First-principles data

Br1 F1 O1 Sn2 (110) surface [No. 67], slab thickness = 5.1 Å / DFT-LDA (remark: doubtful: it includes the strain energy of another functional's geometry) / surface formation energy 0.4 J/m²
ThCr2Si2-type LaCo2P2 [No. 139], substitutional Ni impurity at the Co site, doped with 10% nickel / DFT (PBEsol) / N(E) within ~0.4 eV of EF 0.774 states/eV per atom / total magnetization of the cell 4.788 Bohr magnetons / largest single-site spin moment (m_max) 0.508 Bohr magnetons
Al1 As5 Ga4 In1 P1 [No. 8] / TPSS (remark: doubtful: it includes the strain energy of another functional's geometry) / ΔH_mix relative to InAl5PAs5 (Cm) and InGa5PAs5 (Cm) -0.898 meV per atom
Pb7S2Se3Te2 [P-1], neutral Pb vacancy (next to 1 S and 5 Se), 28-atom cell, from the pure elements / PET-OMAD-S (machine-learned potential) / formation energy 1.6 eV
Ge3 Ni4 Y2 Zn1 [No. 21], substitutional Al impurity at the Ni site (site 2 of 3), 1 out of 12 / HSE06 hybrid DFT / substitution energy -0.1 eV
Cu2 Ni2 Ru1 (10-11) surface [No. 166], slab thickness = 8.8 Å / r²SCAN+rVV10 / surface formation energy 2.7 J/m²
F2 O6 P2 Ti1 [No. 164] / HSE06+D3 / calculated minimum direct band gap 4.128 eV / direction-averaged hole mass mh (harmonic mean) 1.834 m₀
Al2 Nb1 W12 [No. 87] / DFT (PBEsol) / bulk modulus B0 274 GPa
C1 Ge7 [No. 25], substitutional Mn impurity at the Ge site (site 1 of 5), 1 out of 56 / r²SCAN+rVV10 / N(E) within ~0.4 eV of EF 0.084 states/eV per atom / spin polarization near the Fermi level 21.47 % / total magnetization of the cell 3.4 Bohr magnetons / largest single-site spin moment (m_max) 3.700 Bohr magnetons
CaAg3Ga3 [P21/m] / HSE06 hybrid DFT / calculated Eg 0.0 eV
Cr1 Mo1 Nb6 (100) surface [No. 139], slab thickness = 6.8 Å / SevenNet-0 (machine-learned potential) / surface formation energy 2.4 J/m²
Ca1 Rh1 Sn2 [No. 63] / DFT (PBEsol) / cell volume per atom 22 Å3/atom
In3AlAs4 [Amm2] / LAK (remark: doubtful: it includes the strain energy of another functional's geometry) / formation energy -0.5 eV per atom
Ti2NiAl3 [P63/mmc] / MS1 / N(E) within ~0.4 eV of EF 0.586 states/eV per atom / spin polarization near the Fermi level -21.99 % / largest single-site spin moment (m_max) 0.858 Bohr magnetons
CoCrP2 [P21/m], (010) surface, 10.7 Å film / DFT (PBEsol) / magnetization M 0.1 μ_B/atom
In3P2O8 [I-43d] / DFT (PBEsol) / formation energy -1.9 eV per atom